DFT results

1. Ca2BN2H [Pnma, #62]: r²SCAN E_form -1.2 eV atom⁻¹
2. xenotime-type LuAsO4: r²SCAN E_form -2.6 eV atom⁻¹
3. Ba2HfZrO6 [Fm-3m, #225]: r²SCAN E_form -3.6 eV atom⁻¹
4. MgMnP2O7 [C2]: r2SCAN+U E_form -2.7 eV atom⁻¹
5. MgNi4O8 [R-3m]: r2SCAN+U E_form -1.2 eV atom⁻¹
6. ZnCoF4 [P2_1/c, #14]: r2SCAN+U E_form -2.5 eV atom⁻¹
7. Sr7H12Cl2 [P-6, #174]: r²SCAN E_form -1.0 eV atom⁻¹
8. Hf3Zn3N [Fd-3m, #227]: r²SCAN E_form -0.8 eV atom⁻¹